First-principles data

r2SCAN meta-GGA predicts that an In atom (bonded to 6 O at 2.10 to 2.21 Å) in amorphous In-Ga-Zn oxide (In:Ga:Zn = 1:2:1) (defect-free, quenched sample 2) (remark: such values missed their lab check, which had only other elements; a learned potential made the glass; the sign means little, as η is near 1) has a ¹¹⁵In C_Q of -82 MHz and a η (EFG) of 1.
scalar-relativistic r²SCAN gives an isolated pair of neutral Ne atoms (lowest electronic state found, relative to the separate atoms) (remark: this method missed its lab check on noble gases' repulsion below 80 eV) an interaction energy at a separation of 0.8 Å of 66.42 eV, an interaction energy at a separation of 0.9 Å of 50.05 eV, an interaction energy at a separation of 1 Å of 35.81 eV, an interaction energy at a separation of 1.1 Å of 23.67 eV, an interaction energy at a separation of 1.2 Å of 15.08 eV and an interaction energy at a separation of 1.3 Å of 9.513 eV.
ωB97M-V//PBE0-D3(BJ) predicts that the gas-phase reaction PdCp(allyl) + NH3 → PdCp(NH2) + propene (remark: not checked against measurements; the saddle lies below the separated products; the barrier from the reactants' complex may be much higher) has an apparent enthalpy barrier of the single step at 298 K, relative to infinitely separated reactants of 105.7 kJ mol⁻¹, a Gibbs free energy of activation at 298 K and 1 bar (one step, relative to separated reactants) of 150 kJ mol⁻¹, a Gibbs free energy of activation at 500 K and 1 bar (one step, relative to separated reactants) of 181 kJ mol⁻¹ and a Gibbs free energy of activation at 700 K and 1 bar (one step, relative to separated reactants) of 212 kJ mol⁻¹.
RPBE//rev-vdW-DF2 predicts that CH2C(CH2)CH2O adsorbed on the Ru (10-15) facet (remark: the same calculation in rev-vdW-DF2 missed its lab check) has a formation energy w.r.t. CH4(g) + H2O(g) + H2(g) of 4.11 eV.
r2SCAN meta-GGA gives Gd-substituted polar orthorhombic ZrO2 with Gd on 6.25% of cation sites and 1.56% of the O sites vacant to compensate it (stress-free, one quasi-random Zr30Gd2O63 cell, uniform polarization reversal with the polar and spacer layers swapping roles) (remark: not checked against measurements) an energy barrier for polarization reversal of 20.5 meV per formula unit, an energy of the switched state relative to the initial state, with the dopant sites unchanged of 5.1 meV per formula unit and a ½ΔP on switching, c-axis component of 45.9 μC/cm2.
scalar-relativistic ωB97M-V gives the Ni + Cd system (two neutral atoms in free space) (lowest electronic state found, relative to the separate atoms) (remark: not checked against measurements) an interaction energy at a separation of 0.7 Å of 609.4 eV, an interaction energy at a separation of 0.8 Å of 367.7 eV, an interaction energy at a separation of 0.9 Å of 231.8 eV, an interaction energy at a separation of 1 Å of 148.5 eV, an interaction energy at a separation of 1.1 Å of 95.77 eV and an interaction energy at a separation of 1.2 Å of 61.75 eV.
r²SCAN + Boltzmann transport with a constant mean free path predicts that silver subfluoride (Ag2F) (space group P-3m1) (r2SCAN structure) (remark: this method missed its lab check; so anisotropic that a polycrystal's value can lie far from the mean) has a 1/(e·abs(mean RH)) at 295 K of 3.19 ×10²² cm⁻³ and a μH/λ at 295 K (mean free path λ in nm) of 0.832 cm²/(V s).
HSE06 on r²SCAN geometries predicts that an O atom (bonded to 1 In, 1 Ga and 2 Zn; 2.88 Å from the defect) at interstitial H (charge -1; as H on metal; nearest metals Zn at 1.7 Å, Ga at 1.7 Å, Zn at 2.3 Å, Zn at 2.7 Å and Ga at 3.1 Å) in amorphous In-Ga-Zn oxide (In:Ga:Zn = 4:1:1) (remark: such values missed their lab check; a learned potential made the glass; usually not the lowest form at this charge) has a C_Q (e²qQ/h) of ¹⁷O of 3.50 MHz.